Calculated properties

Compound & Space group & Functional & max. long-lived d moment (PM state) [μ_B] & Largest instantaneous d-shell magnetic moment [μ_B] & Mass enhancement m*/m \\
\hline
W2Nb & Cmmm & PBEsol+DMFT & 0.000 & 1.701 & 1.022 \\